According to r²SCAN+rVV10, Ba2H2Te (space group P-3m1) has a net magnetization of 0.00 μ_B/atom.